Computed values

PBEsol+D3(BJ) predicts that AlInI6O18 (P3) (remark: doubtful: it includes the strain energy of another functional's geometry) has an alloy formation enthalpy from the P63 parent compounds AlI3O9 and InI3O9 of 3.061 meV/atom.